First-principles data

crystal	symmetry	functional	computed VBM–CBM gap [eV]
K₁₀O₃I₄	I4/mmm	HSE06	2.43